[HSE06 (partly with r2SCAN force constants) + T-matrix and Boltzmann transport] cassiterite (SnO2), Co dopant on a Sn site, neutral spin-1/2 center, direction-averaged (remark: the same calculation in r2SCAN missed its lab check; leaves out scattering by the defect's spin or reorientation): lattice contribution to the thermal conductivity at 300 K with 1 × 10¹⁷ defects per cm³ = 47.7 W m-1 K-1, κL at 300 K with 1 × 10¹⁸ defects/cm³ = 47.6 W m-1 K-1, kL (300 K, defect conc. 1e19 cm⁻³) = 46.7 W m-1 K-1, lattice contribution to the thermal conductivity at 300 K with 1 × 10²⁰ defects per cm³ = 40.1 W m-1 K-1, κL at 300 K with 1 × 10²¹ defects/cm³ = 23.0 W m-1 K-1